Computed values

clean GaSb(110) surface, reaction Al (adatom) + Ga (top layer) → Al (top layer) + Ga (adatom) (incorporation of an adatom), 1.58 nm² cell | r2SCAN+rVV10 (remark: not checked against measurements) | incorporation energy, with negative values meaning that incorporation is favored -0.36 eV
clean GaSb(110) surface, reaction Te (adatom) + Sb (top layer) → Te (top layer) + Sb (adatom) (incorporation of an adatom), 1.58 nm² cell | r2SCAN+rVV10 (remark: not checked against measurements) | incorporation energy, with negative values meaning that incorporation is favored -0.27 eV